r2SCAN run on Zn3BeSe4 (space group #215) finished: unit-cell parameter a = 5.540 Å
r2SCAN run on Ni14FeCr (space group #123) finished: unit-cell parameter a = 4.956 Å, unit-cell edge length c = 7.006 Å
r2SCAN run on ZnAlSiN3 (space group P1), Pb substituting for Al, 1 in 6 finished: unit-cell parameter a = 5.044 Å, unit-cell parameter b = 5.436 Å, unit-cell edge length c = 5.439 Å, average nearest-neighbor distance at the 4-coordinate dopant site = 2.240 Å, lattice volume change on a per-atom basis = 3.979 %
r2SCAN run on Al7P2As5 (space group #44), Sb-on-As substitution (site 3 of 3), 1-in-10 replacement finished: unit-cell parameter a = 3.998 Å, unit-cell parameter b = 28.01 Å, unit-cell edge length c = 5.650 Å, average nearest-neighbor distance at the 4-coordinate dopant site = 2.607 Å, lattice volume change on a per-atom basis = 1.847 %
r2SCAN run on CdGeO3 perovskite (space group #62), Ga-on-Ge substitution, 1-in-8 replacement finished: unit-cell parameter a = 5.302 Å, unit-cell parameter b = 7.461 Å, unit-cell edge length c = 5.235 Å, average nearest-neighbor distance at the 6-coordinate dopant site = 1.985 Å, lattice volume change on a per-atom basis = 0.832 %
r2SCAN run on PtLi2O3 (space group #12), Cd-on-Li substitution (site 1 of 3), 1-in-12 replacement finished: unit-cell parameter a = 5.247 Å, unit-cell parameter b = 9.153 Å, unit-cell edge length c = 5.198 Å, average nearest-neighbor distance at the 6-coordinate dopant site = 2.252 Å, lattice volume change on a per-atom basis = 5.171 %
r2SCAN+D3(BJ) run on orthorhombic CuGeO3, Mg-on-Cu substitution, with 25% magnesium (remark: not the ground state) finished: unit-cell parameter a = 8.309 Å, unit-cell parameter b = 2.947 Å, unit-cell edge length c = 4.775 Å, average nearest-neighbor distance at the 4-coordinate dopant site = 1.972 Å, lattice volume change on a per-atom basis = -0.669 %
r2SCAN run on CoMo3V4 (space group #123) finished: unit-cell parameter a = 3.036 Å, unit-cell edge length c = 11.96 Å
r2SCAN run on Ti5W3Si8 (space group #25) finished: unit-cell parameter a = 2.973 Å, unit-cell parameter b = 16.00 Å, unit-cell edge length c = 4.967 Å
PBEsol run on RbGeSbBr6 (space group #149) finished: unit-cell parameter a = 7.169 Å, unit-cell edge length c = 7.583 Å
r2SCAN run on ScPt6In (space group P4/mmm), Ge substituting for In, 1 in 4 finished: unit-cell parameter a = 3.988 Å, unit-cell edge length c = 7.991 Å, average nearest-neighbor distance at the 12-coordinate dopant site = 2.804 Å, lattice volume change on a per-atom basis = -0.764 %
r2SCAN run on AgCu4AuSn2 (space group Amm2) finished: unit-cell parameter a = 4.397 Å, unit-cell parameter b = 5.836 Å, unit-cell edge length c = 9.802 Å
r2SCAN run on In3Ag8Au (space group #156), Li-on-Ag substitution (site 7 of 8), 1-in-32 replacement finished: unit-cell parameter a = 3.049 Å, unit-cell edge length c = 28.06 Å, average nearest-neighbor distance at the 12-coordinate dopant site = 2.976 Å, lattice volume change on a per-atom basis = -0.128 %
PBEsol run on PtSiS (space group #29) finished: unit-cell parameter a = 5.761 Å, unit-cell parameter b = 5.828 Å, unit-cell edge length c = 5.714 Å, D_calc = 8.836 g/cm3, avg. NN distance rNN = 2.275 Å, minimum distance between any two atoms = 2.226 Å
r2SCAN run on MnCoPdNi (space group P42/mmc), Al substituting for Co, 1 in 8 finished: unit-cell parameter a = 3.762 Å, unit-cell edge length c = 7.242 Å, average nearest-neighbor distance at the 12-coordinate dopant site = 2.649 Å, lattice volume change on a per-atom basis = 0.133 %
r2SCAN run on stannite SnCu2BeS4 finished: unit-cell parameter a = 5.234 Å, unit-cell edge length c = 10.70 Å